Calculations on ZnCl₂ on an amorphous InGaZnO₄ film surface with [OH] = 6.9 nm⁻² (non-dissociative adsorption, θ = 0.86 nm⁻²) with r2SCAN+rVV10 (remark: not checked against measurements; one small patch, and a learned potential made the glass; the surface is metastable, as it has a lower form; a bond of the surface opens) yield an adsorbate binding energy E_b (more negative = stronger binding) of -2.22 eV.
Calculations on the gas-phase silylation Ti(N(CH3)2)3Cp + SiH4 → Ti(N(CH3)2)3(SiH3) + CpH with ωB97M-V//ωB97X-D3(BJ) (remark: not checked against measurements) yield a ΔH_rxn at 298 K of 134.8 kJ/mol, a Gibbs free energy change for the reaction at 100 °C and 1 bar of 117.0 kJ/mol, a Gibbs free energy change for the reaction at 200 °C and 1 bar of 112.5 kJ/mol, a Gibbs free energy change for the reaction at 300 °C and 1 bar of 108.1 kJ/mol and a Gibbs free energy change for the reaction at 400 °C and 1 bar of 103.7 kJ/mol.
With RPBE + Boltzmann transport with electron-phonon scattering, we obtain for bcc V (remark: the same calculation in r2SCAN missed its lab check on Hall coefficients for a constant mean free path; the mean free path is too short for Boltzmann transport to be reliable) an ordinary R_H at 295 K (low-field limit, negative if electron-like) of 0.751 ×10⁻¹⁰ m³/C and a μ_Hall (T = 295 K, e-ph scattering only) of 2.9 cm² V⁻¹ s⁻¹.
Calculations on m-ZrO₂ (space group P21/c) with substitutional Y at 12.5% and Si at 6.25% of cation sites plus charge-compensating vacancies at 3.12% of O sites (cell and ions relaxed to zero stress, single Zr₂₆Y₄Si₂O₆₂ SQS cell) with LDA (remark: not checked against measurements; the monoclinic phase is strongly distorted) yield an energy relative to the polar orthorhombic Pca2_1 phase of 4.1 meV per formula unit.
With LAK on r2SCAN geometries, we obtain for a Zn atom (neighbours O at 1.96, 1.96, 2.02 and 2.11 Å; nearest metal Ga at 2.88 Å; 4.61 Å from the defect) at an O vacancy (charge +1; the missing O was bonded to 2 Ga and 1 Zn; nearest metals Ga at 1.5 Å, Zn at 2.3 Å, Ga at 2.4 Å, Ga at 3.0 Å and Zn at 3.5 Å) in amorphous gallium zinc oxide with an atomic Ga:Zn ratio of 5:1 (remark: not checked against measurements; a learned potential made the glass; the isotropic part lacks core polarization; this form is never the stable one in HSE06) a ⁶⁷Zn Fermi contact coupling constant of 7.1 MHz, a smallest-magnitude ⁶⁷Zn A-tensor principal component of 6.2 MHz, an intermediate-magnitude ⁶⁷Zn A-tensor principal component of 6.8 MHz and a ⁶⁷Zn hyperfine principal value (largest in magnitude) of 8.4 MHz.
With rev-vdW-DF2 on r2SCAN+rVV10 geometries, we obtain for Cr adatom on a free-standing graphene monolayer with one missing C atom (remark: not checked against measurements; leaving the opening costs more) a barrier to cross the sheet from its landing position of 3.21 eV.
With RPBE, we obtain for an isolated Cu adatom on Co(0001) with 25% Mn in the top layer (remark: the same calculation in r2SCAN+rVV10 missed its lab check on metal adatoms; the added element's arrangement is assumed) an adsorption energy relative to the free atom (negative = bound) of -2.767 eV.
Calculations on gaseous MoS2⁻ (quartet, anion of: molybdenum disulfide) with ωB97X-D3(BJ) yield a ZPE correction of 0.070 eV.
With rev-vdW-DF2//r2SCAN+rVV10, we obtain for the reaction [C4H9O]* + Ru(tmm)(CO)3 → [C4H9O]Ru(tmm)(CO)2* + CO (Ru(tmm)(CO)3 = tricarbonyl(trimethylenemethane)ruthenium) at a full inhibitor layer of butanal (bound by butanal + H* → C4H9O*; 3.0 per nm²), less one molecule per cell, on hydroxylated ZrO₂(1̄11) in the monoclinic phase, with 4.5 bridging OH/nm² (surface cell area 1.33 nm²) (remark: not checked against measurements) a reaction energy with the products still adsorbed, referenced to the separated reactants of 0.79 eV.
Calculations on S on the Si site at the (011) twin boundary in C54 TiSi₂ (areal solute density 1/1.13 nm⁻², indices referred to a cell with a < b < c) with PBEsol (remark: not checked against measurements) yield a Rice-Wang change in work of separation per solute atom, solute left in its as-cleaved position (negative if embrittling) of -1.39 eV.
Calculations on the aqueous cleavage of the Si-Br bond of Si(SiH3)3-Br (a cluster model of silicon after a halogen's etch) by HF2⁻ (3 further explicit waters, etchant at 1 mol/L, associative path) with ωB97M-V/SMD//B3LYP-D4 (remark: this method missed its lab check) yield a ΔE_el(separated reactants → intermediate adduct) of -84.9 kJ/mol and an electronic energy of the post-reaction complex with respect to the separated reactants of -98.4 kJ/mol.
Calculations on the reaction ScCp2Cl* → ScCpCl* + (Cp)* on Al/Sc-terminated Al3Sc(111) with rev-vdW-DF2 (remark: this method puts whole depositions too far uphill) yield a reaction energy for separately adsorbed reactants and products of -0.80 eV.
With r²SCAN, we obtain for an O atom (bonded to 4 Zn; 3.70 Å from the defect) at an O vacancy (charge +2; the missing O was bonded to 1 In and 3 Zn; nearest metals Zn at 1.7 Å, In at 2.0 Å, Zn at 2.6 Å, Zn at 3.1 Å and Zn at 3.2 Å) in amorphous indium zinc oxide with an atomic In:Zn ratio of 1:3 (remark: not checked against measurements; a learned potential made the glass; without the cell's charged background, about 0.2 eV higher per unit of positive charge; with the core hole its sign may differ) an initial-state ΔBE(O 1s) vs. the O mean in the defect-free film of -0.46 eV and an initial-state chemical shift of the O 1s XPS binding energy from the same atom's defect-free value of -0.41 eV.
With r2SCAN+SOC + Boltzmann transport with a constant mean free path, we obtain for YNiGe (space group Pnma) (r2SCAN structure, axes b < a < c) (remark: not checked against measurements) a [ρ(B) − ρ(0)]/ρ(0) (orbital, B ⊥ J, mean of three axes, Bλ = 100 T nm) of 3.1 %, a [ρ(B) − ρ(0)]/ρ(0) (orbital, B ⊥ J, mean of three axes, Bλ = 1000 T nm) of 64 %, a longitudinal orbital MR ratio [ρ(B) − ρ(0)]/ρ(0) at Bℓ = 100 T nm, three-axis mean of 1.2 % and a longitudinal orbital MR ratio [ρ(B) − ρ(0)]/ρ(0) at Bℓ = 1000 T nm, three-axis mean of 19 %.
Calculations on adsorbed Al(N(CH₃)₂)(CH₃)₂ on the Al-terminated (110) facet of Al₃Ti with detailed balance with unit sticking on optB88-vdW//rev-vdW-DF2 (remark: the same calculation in rev-vdW-DF2 missed its lab check on binding energies; some starts fell apart, so it may be short-lived) yield a log10 of the thermal desorption rate constant k_des in s⁻¹ at 200 °C of 2.4, a log10 of the thermal desorption rate constant k_des in s⁻¹ at 300 °C of 5.3 and a log10 of the thermal desorption rate constant k_des in s⁻¹ at 400 °C of 7.4.
Calculations on the reaction HfCl₂Br(g) + e⁻ → HfCl₂⁻(g) + Br(g) with ωB97M-V//ωB97X-D3(BJ) (remark: not checked against measurements) yield a thermodynamic threshold energy at 0 K of 3.02 eV.
With PBEsol, we obtain for calcium atoms randomly occupying aluminum lattice sites in Al₂Ca (space group Fd3̄m, #227) (9% of Al sites, equivalent to 5.9 per 100 total lattice sites) a typical d_NN(Ca–Ca) of 3.40 Å, a typical distance d(Ca–Al) to the closest Al atom of 3.25 Å and a typical d_NN(Al–Al) of 2.75 Å.
Calculations on the gas-phase dissociation GaMe2(OH)⁺ → GaMe2⁺ + OH with ωB97M-V//ωB97X-D3(BJ) (remark: not checked against measurements) yield an E_diss at 0 K of 1.39 eV.
With r2SCAN+rVV10, we obtain for Nb cluster with 3 atoms on W(110) (most stable structure located, not reacted with the substrate) (remark: this method missed its lab check) an energy gain per atom on clustering of isolated adatoms (positive if clustering is favourable) of 0.34 eV, a dissociation energy for loss of one atom as an isolated adatom of 0.64 eV, an energy per metal atom referenced to the bulk phase of the metal of 0.09 eV and an average energy per atom needed to remove all atoms of the cluster from the surface to vacuum as free atoms of 6.67 eV.
With ωB97M-V/SMD//B3LYP-D4, we obtain for the third transition state in the aqueous cleavage of the Si-N bond of SiF3-NHSiH3 (a cluster model of silicon nitride) by F⁻ (3 further explicit waters, etchant at 1 mol/L, associative path; at this point: 2 H transfers) a WBI(Si–N_leaving) of 0.52, a partial charge on the central Si from IAO population analysis of 1.95 e and an IAO charge on the leaving N of -1.06 e.
Calculations on the first transition state in the aqueous cleavage of the Ge-O bond of Ge(OH)3-OSi(OH)3 (a cluster model of SiGe's oxide) by HF2⁻ (3 further explicit waters, etchant at 1 mol/L, associative path; at this point: Ge-F forms) with B3LYP-D4/C-PCM yield an internuclear distance of the scissile Ge–O bond to the leaving group of 1.761 Å, an absolute value of the imaginary frequency of 116 cm⁻¹, an internuclear distance of the nascent Ge–F bond of 2.409 Å and an angle of the bond being formed to the leaving-group bond of 84 °.
Calculations on the gas-phase dissociative electron attachment e⁻ + GaF3(SMe2) → GaF2(SMe2) + F⁻ with PBE0-D3(BJ)//ωB97X-D3(BJ) (remark: not checked against measurements) yield a thermodynamic threshold energy at 0 K of 2.13 eV.
With HSE06 on r2SCAN geometries, we obtain for an O atom (bonded to 2 Ga and 2 Zn; 2.56 Å from the defect) at an O vacancy holding one H (charge +1; as H on metal; the missing O was bonded to 3 Ga; nearest metals Ga at 1.8 Å, Ga at 2.0 Å, Ga at 2.2 Å, Ga at 3.1 Å and Zn at 3.1 Å) in amorphous mixed oxide of indium, gallium and zinc in the atomic proportions 1:4:1 (remark: such values missed their lab check; a learned potential made the glass) a C_Q (e²qQ/h) of ¹⁷O of -2.45 MHz.
With transition-state theory on optB88-vdW//r2SCAN+rVV10, we obtain for the reaction N-H* + Ru(acac)3 → N-Ru(acac)2* + Hacac (Ru(acac)3 = tris(acetylacetonato)ruthenium) on amorphous Si₃N₄ with 4.3×10¹⁴ cm⁻² NH₂ and 4.3×10¹⁴ cm⁻² NH (in-plane cell area 2.33 nm², pressure of the gas 10 Pa) (remark: not checked against measurements; its edge-sharing tetrahedra may be unusually reactive; one patch of a glass that a learned potential made; the slab has a lower form) an Arrhenius activation energy for product desorption into the gas phase at 250 °C of 0.84 eV and a base-10 logarithm of the product desorption rate constant in s⁻¹ at 250 °C of 11.1.
Calculations on CH₃CH₂I(a) → C₂H₅(a) + I(a) on the Ir(111) facet with RPBE//rev-vdW-DF2 (remark: not checked against measurements) yield a reaction energy for separately adsorbed reactants and products of -1.07 eV.
With HISS, we obtain for interstitial B in 4H-SiC (space group P63mc) (net spin 1 μB at charge +2 and 0 μB at charge +1) (remark: such values missed their lab check) a Franck–Condon shift d_FC in charge state +2, from the geometry of charge state +1 of 0.67 eV, a Huang–Rhys factor in charge state +2, starting from the geometry of charge state +1 of 9.9, an effective mode energy in charge state +2, one-dimensional +2/+1 configuration coordinate of 64 meV, a Franck–Condon shift d_FC in charge state +1, from the geometry of charge state +2 of 0.53 eV, a Huang–Rhys factor in charge state +1, starting from the geometry of charge state +2 of 7.2 and an effective mode energy in charge state +1, one-dimensional +2/+1 configuration coordinate of 69 meV.
With r2SCAN+rVV10, we obtain for the reaction [C2H5O]* + Hf(NMe2)4 → NMe2* + [C2H5O]Hf(NMe2)3 (Hf(NMe2)4 = tetrakis(dimethylamido)hafnium) at a full inhibitor layer of ethanol (bound by EtOH → C2H5O* + ½ H2; 5.9 per nm²) on bare (110) face of molybdenum (surface cell area 1.54 nm²) (remark: not checked against measurements) a reaction energy with the products still adsorbed, referenced to the separated reactants of -0.13 eV.
Calculations on the aqueous Si-Si bond oxidation reaction Si(SiH₃)₂(OH)-SiH₃ + H₂O₂ (cluster model of silicon) (1 further explicit water, etchant at 1 mol/L, multistep oxidation) with ωB97M-V/SMD//B3LYP-D4 (remark: this method missed its lab check) yield an electronic energy of the entrance-channel complex relative to the separated-reactant asymptote of -27.8 kJ/mol, an electronic energy of TS1 (Si–O bond formation and 2 H transfers) relative to the separated reactants of 61.1 kJ/mol, a ΔE_el(separated reactants → intermediate adduct) of 45.4 kJ/mol, an electronic energy of the second transition state relative to the separated reactants (Si-O forms, Si-Si breaks, O-O breaks and 2 H transfers) of 68.1 kJ/mol and an electronic energy of the post-reaction complex with respect to the separated reactants of -559.0 kJ/mol.
Calculations on an isolated O⁰–Ne⁰ atom pair (lowest electronic state found, unrestricted calculation) with scalar-relativistic r2SCAN yield an expectation value of the S² operator with the atoms 0.3 Å apart of 2.04, an expectation value of the S² operator with the atoms 0.35 Å apart of 2.06, an expectation value of the S² operator with the atoms 0.4 Å apart of 2.05, an expectation value of the S² operator with the atoms 0.45 Å apart of 6.00, an expectation value of the S² operator with the atoms 0.5 Å apart of 2.01 and an expectation value of the S² operator with the atoms 0.6 Å apart of 0.00.
With r2SCAN+rVV10, we obtain for the etch step (*O)2SiF2 + SF4(g) → (*O)SiF3 + *OSF3 (SF4 breaking the Si-O back bond; once the site has reacted with 1 HF) on (101) surface of α-cristobalite SiO₂ with a single-silanol density of 4.9 nm⁻² (cell area 1.63 nm²) (remark: this method missed its lab check on barriers) an activation energy from the adsorbed state of 1.13 eV, a transition-state energy minus the sum of the isolated reactant energies of 0.59 eV, a reverse activation energy of 0.28 eV and an overall barrier height (largest energy of any state relative to any preceding state) of 1.13 eV.
With r2SCAN+rVV10, we obtain for the band of the bend of GeH bonded to two Ge and two Si (2 modes per cell) at the reacting site after the step GeH3* → GeH* + H2(g) (at two bonded surface atoms (Ge-GeH3 and Ge-H)) on otherwise H-passivated (110) surface of Si (1.3 nm² surface cell) (remark: the product may have lower forms) a position of the band's lowest-lying mode in the harmonic approximation of 544 cm⁻¹ and a maximum harmonic wavenumber among the band's modes of 578 cm⁻¹.
With LC-ωPBE-D3(BJ)/SMD//B3LYP-D4, we obtain for the aqueous cleavage of the Sb-O bond of Sb(OH)2-OSb(OH)2 (a cluster model of the native oxide of a III-V compound of Sb) by HF with H3O⁺ (3 additional explicit water molecules, 1 M preassociated etchant, associative pathway) (remark: this method missed its lab check) a Gibbs free energy of the reactant complex relative to the separated reactants at 25 °C of 7.6 kJ/mol, a ΔG of the first intermediate (adduct) vs. separated reactants at 25 °C of -16.0 kJ/mol, a ΔG(separated reactants → adduct Int2) at 25 °C of -8.5 kJ/mol and a Gibbs free energy of the product complex relative to the separated reactants at 25 °C of -14.2 kJ/mol.